Calculated properties

Calculations on a neutral vacancy on the O sublattice in palmierite-type strontium orthovanadate with r2SCAN with the RPA's correction yield an energy of a vacancy of O with the RPA's correction of 5.12 eV.

With r2SCAN with the RPA's correction, we obtain for a neutral O vacancy in Ba2RuTaO6 (Fm-3m) an energy of a vacancy of O with the RPA's correction of 4.92 eV.